DFT results

Task: estimate the r2SCAN result for migration of the manganese interstitial in 4H-SiC (path: the lowest for long-range travel within one plane, charge +2) (remark: the supercell may bias an open shell's anisotropy; not checked against measurements).
Answer: biaxial strain sensitivity of the activation energy for migration, (001) plane, tension positive 63 meV/%, minimum strain derivative of the migration barrier over orientations, uniaxial stress along [100] (tensile strain positive) 9 meV/% and highest change in migration barrier per unit tensile strain over all orientations, uniaxial stress along [100] 51 meV/%

Q: What does PBEsol give for Mn migration by the interstitial mechanism in HfO2 [Pca21] (path: the lowest for long-range travel along one line, charge +3) (remark: depends on the cell's size; the supercell may bias an open shell's anisotropy; not checked against measurements)?
A: The biaxial strain sensitivity of the activation energy for migration, (001) plane, tension positive is -108 meV/% and the strain derivative of the migration barrier for uniaxial stress along [100] (tensile strain positive) is -86 meV/%.